Computed values

TmCrB4 (Pbam) by DFT-r2SCAN (remark: 4f moments left out) -> volume dependence of the magnetic moment, ∂ln m/∂ln V 2.23, bulk modulus of elasticity 210 GPa
V4Mo4Cr (I4/mmm) by DFT-r2SCAN -> volume dependence of the magnetic moment, ∂ln m/∂ln V 8.72, bulk modulus of elasticity 209 GPa
Sc3CuZn (Cmcm) by DFT-r2SCAN -> volume dependence of the magnetic moment, ∂ln m/∂ln V -0.29, bulk modulus of elasticity 77.5 GPa
Ca6LaZn2 (C2/m) by DFT-r2SCAN -> volume dependence of the magnetic moment, ∂ln m/∂ln V 2.25, bulk modulus of elasticity 23.0 GPa